First-principles data

Q: What does r²SCAN+rVV10 give for amorphous In2O3-doped ZnO (23.5 mol% In2O3) (remark: a learned potential made the glass; this method failed its lab check; its conductivities tend to be low)?
A: The Allen–Feldman thermal conductivity κ_AF at 300 K is 0.768 W/m-K and the thermal diffusivity α at 300 K is 0.293 mm²/s.

Q: What does r²SCAN+rVV10 give for amorphous Te46Se40Ge14 (remark: a learned potential made the glass; this method failed its lab check; its conductivities tend to be low)?
A: The Allen–Feldman thermal conductivity κ_AF at 300 K is 0.128 W/m-K and the thermal diffusivity α at 300 K is 0.107 mm²/s.

Task: estimate the r²SCAN+rVV10 result for amorphous HfO2-ZrO2-La2O3-MgO (molar ratio 42.5:32.4:11.7:13.4) (remark: a learned potential made the glass; this method failed its lab check; its conductivities tend to be low).
Answer: Allen–Feldman thermal conductivity κ_AF at 300 K 0.823 W/m-K and thermal diffusivity α at 300 K 0.336 mm²/s

Q: What does r²SCAN+rVV10 give for amorphous Te67Si33 (remark: a learned potential made the glass; this method failed its lab check; its conductivities tend to be low)?
A: The Allen–Feldman thermal conductivity κ_AF at 300 K is 0.118 W/m-K and the thermal diffusivity α at 300 K is 0.112 mm²/s.

Task: estimate the r²SCAN+rVV10 result for amorphous In2O3-Al2O3-SnO2-ZnO (molar ratio 38.7:29.4:18.5:13.4) (remark: a learned potential made the glass; this method failed its lab check; its conductivities tend to be low).
Answer: Allen–Feldman thermal conductivity κ_AF at 300 K 0.789 W/m-K and thermal diffusivity α at 300 K 0.319 mm²/s

Task: estimate the r²SCAN+rVV10 result for amorphous C64H36 (2.627 g/cm3) (remark: a learned potential made the glass; the glass is under strong stress; this method failed its lab check; its conductivities tend to be low).
Answer: Allen–Feldman thermal conductivity κ_AF at 300 K 1.66 W/m-K and thermal diffusivity α at 300 K 0.844 mm²/s

Task: estimate the r²SCAN+rVV10 result for amorphous SnO2-Ga2O3-ZnO (molar ratio 77.2:8.7:14.1) (remark: a learned potential made the glass; this method failed its lab check; its conductivities tend to be low).
Answer: Allen–Feldman thermal conductivity κ_AF at 300 K 0.803 W/m-K and thermal diffusivity α at 300 K 0.325 mm²/s

Task: estimate the r²SCAN+rVV10 result for amorphous S50Sb31Se12Ge7 (remark: a learned potential made the glass; this method failed its lab check; its conductivities tend to be low).
Answer: Allen–Feldman thermal conductivity κ_AF at 300 K 0.174 W/m-K and thermal diffusivity α at 300 K 0.129 mm²/s

Q: What does r²SCAN+rVV10 give for amorphous In2O3-Al2O3 (molar ratio 67:33) (remark: a learned potential made the glass; this method failed its lab check; its conductivities tend to be low)?
A: The Allen–Feldman thermal conductivity κ_AF at 300 K is 0.777 W/m-K and the thermal diffusivity α at 300 K is 0.317 mm²/s.

Q: What does r²SCAN+rVV10 give for amorphous La2O3-HfO2 (molar ratio 70.9:29.1) (remark: a learned potential made the glass; this method failed its lab check; its conductivities tend to be low)?
A: The Allen–Feldman thermal conductivity κ_AF at 300 K is 0.763 W/m-K and the thermal diffusivity α at 300 K is 0.350 mm²/s.

Task: estimate the r²SCAN+rVV10 result for amorphous ZrO2-Bi2O3-TeO2 (molar ratio 48.2:20.5:31.3) (remark: a learned potential made the glass; this method failed its lab check; its conductivities tend to be low).
Answer: Allen–Feldman thermal conductivity κ_AF at 300 K 0.570 W/m-K and thermal diffusivity α at 300 K 0.274 mm²/s

Q: What does r²SCAN+rVV10 give for amorphous Hf57Al43 oxynitride with 21% N (remark: a learned potential made the glass; this method failed its lab check; its conductivities tend to be low)?
A: The Allen–Feldman thermal conductivity κ_AF at 300 K is 0.830 W/m-K and the thermal diffusivity α at 300 K is 0.333 mm²/s.

Task: estimate the r²SCAN+rVV10 result for amorphous Al2O3-Y2O3-HfO2 (molar ratio 33.6:26.4:40) (remark: a learned potential made the glass; this method failed its lab check; its conductivities tend to be low).
Answer: Allen–Feldman thermal conductivity κ_AF at 300 K 0.886 W/m-K and thermal diffusivity α at 300 K 0.363 mm²/s

Task: estimate the r²SCAN+rVV10 result for amorphous Al75Sc25 oxide (remark: a learned potential made the glass; this method failed its lab check; its conductivities tend to be low).
Answer: Allen–Feldman thermal conductivity κ_AF at 300 K 1.44 W/m-K and thermal diffusivity α at 300 K 0.573 mm²/s

Q: What does r²SCAN+rVV10 give for amorphous HfO2-Al2O3-SiO2 (molar ratio 62.1:24.2:13.7) (remark: a learned potential made the glass; this method failed its lab check; its conductivities tend to be low)?
A: The Allen–Feldman thermal conductivity κ_AF at 300 K is 0.817 W/m-K and the thermal diffusivity α at 300 K is 0.337 mm²/s.

Q: What does r²SCAN+rVV10 give for amorphous Al2O3-TiO2-SiO2 (molar ratio 51.5:30.3:18.2) (remark: a learned potential made the glass; this method failed its lab check; its conductivities tend to be low)?
A: The Allen–Feldman thermal conductivity κ_AF at 300 K is 1.33 W/m-K and the thermal diffusivity α at 300 K is 0.544 mm²/s.

Task: estimate the r²SCAN+rVV10 result for amorphous Al0.57Hf0.43O0.69N0.69 (remark: a learned potential made the glass; this method failed its lab check; its conductivities tend to be low).
Answer: Allen–Feldman thermal conductivity κ_AF at 300 K 0.824 W/m-K and thermal diffusivity α at 300 K 0.344 mm²/s

Task: estimate the r²SCAN+rVV10 result for amorphous C51H31Si18 at 1.798 g/cm³ (remark: a learned potential made the glass; this method failed its lab check; its conductivities tend to be low).
Answer: Allen–Feldman thermal conductivity κ_AF at 300 K 0.667 W/m-K and thermal diffusivity α at 300 K 0.413 mm²/s

Q: What does r²SCAN+rVV10 give for amorphous Ge34Te53Se13 (remark: a learned potential made the glass; this method failed its lab check; its conductivities tend to be low)?
A: The Allen–Feldman thermal conductivity κ_AF at 300 K is 0.140 W/m-K and the thermal diffusivity α at 300 K is 0.114 mm²/s.

Task: estimate the r²SCAN+rVV10 result for amorphous Te68Si25Sb7 (remark: a learned potential made the glass; this method failed its lab check; its conductivities tend to be low).
Answer: Allen–Feldman thermal conductivity κ_AF at 300 K 0.115 W/m-K and thermal diffusivity α at 300 K 0.106 mm²/s

Q: What does r²SCAN+rVV10 give for amorphous HfO2-ZrO2-ZnO (molar ratio 67:25:8) (remark: a learned potential made the glass; this method failed its lab check; its conductivities tend to be low)?
A: The Allen–Feldman thermal conductivity κ_AF at 300 K is 0.865 W/m-K and the thermal diffusivity α at 300 K is 0.341 mm²/s.

Task: estimate the r²SCAN+rVV10 result for amorphous HfO2-Nb2O5-La2O3-BaO (molar ratio 60.8:13.9:12.7:12.7) (remark: a learned potential made the glass; this method failed its lab check; its conductivities tend to be low).
Answer: Allen–Feldman thermal conductivity κ_AF at 300 K 0.697 W/m-K and thermal diffusivity α at 300 K 0.310 mm²/s

Q: What does r²SCAN+rVV10 give for amorphous SiO2-La2O3-B2O3 (molar ratio 70.1:26:3.9) (remark: a learned potential made the glass; this method failed its lab check; its conductivities tend to be low)?
A: The Allen–Feldman thermal conductivity κ_AF at 300 K is 0.637 W/m-K and the thermal diffusivity α at 300 K is 0.321 mm²/s.

Q: What does r²SCAN+rVV10 give for amorphous Hf50Al28Si22 oxide (remark: a learned potential made the glass; this method failed its lab check; its conductivities tend to be low)?
A: The Allen–Feldman thermal conductivity κ_AF at 300 K is 0.738 W/m-K and the thermal diffusivity α at 300 K is 0.315 mm²/s.

Task: estimate the r²SCAN+rVV10 result for amorphous Al75Hf10Zr10La5 oxide (remark: a learned potential made the glass; this method failed its lab check; its conductivities tend to be low).
Answer: Allen–Feldman thermal conductivity κ_AF at 300 K 1.09 W/m-K and thermal diffusivity α at 300 K 0.451 mm²/s

Q: What does r²SCAN+rVV10 give for amorphous Ge8Te78Se14 (remark: a learned potential made the glass; this method failed its lab check; its conductivities tend to be low)?
A: The Allen–Feldman thermal conductivity κ_AF at 300 K is 0.139 W/m-K and the thermal diffusivity α at 300 K is 0.121 mm²/s.

Q: What does r²SCAN+rVV10 give for amorphous Al64Na26Si10 oxide (remark: a learned potential made the glass; this method failed its lab check; its conductivities tend to be low)?
A: The Allen–Feldman thermal conductivity κ_AF at 300 K is 1.09 W/m-K and the thermal diffusivity α at 300 K is 0.482 mm²/s.

Q: What does r²SCAN+rVV10 give for amorphous Se65Ge20Ga15 (remark: a learned potential made the glass; this method failed its lab check; its conductivities tend to be low)?
A: The Allen–Feldman thermal conductivity κ_AF at 300 K is 0.174 W/m-K and the thermal diffusivity α at 300 K is 0.128 mm²/s.

Q: What does r²SCAN+rVV10 give for amorphous Te58Se26As16 (remark: a learned potential made the glass; this method failed its lab check; its conductivities tend to be low)?
A: The Allen–Feldman thermal conductivity κ_AF at 300 K is 0.137 W/m-K and the thermal diffusivity α at 300 K is 0.114 mm²/s.

Q: What does r²SCAN+rVV10 give for amorphous SiO2-Nb2O5-ZrO2-TiO2 (molar ratio 68.2:17.6:8.2:5.9) (remark: a learned potential made the glass; this method failed its lab check; its conductivities tend to be low)?
A: The Allen–Feldman thermal conductivity κ_AF at 300 K is 0.757 W/m-K and the thermal diffusivity α at 300 K is 0.402 mm²/s.

Q: What does r²SCAN+rVV10 give for amorphous Al0.56Hf0.44O0.69N0.69 (remark: a learned potential made the glass; this method failed its lab check; its conductivities tend to be low)?
A: The Allen–Feldman thermal conductivity κ_AF at 300 K is 0.795 W/m-K and the thermal diffusivity α at 300 K is 0.337 mm²/s.

Q: What does r²SCAN+rVV10 give for amorphous Nb66Ti21Ta13 oxide (remark: a learned potential made the glass; this method failed its lab check; its conductivities tend to be low)?
A: The Allen–Feldman thermal conductivity κ_AF at 300 K is 0.778 W/m-K and the thermal diffusivity α at 300 K is 0.360 mm²/s.